Calculated properties

Compound  Space group  System  Method  Result
W5Si3  I4/mcm  (001) surface  r²SCAN+rVV10  γ_surf 2.77 J/m^2
inverse spinel MgGa2O4  P4122, #91  (110) face  DFT-r2SCAN  ionization energy 6.61 eV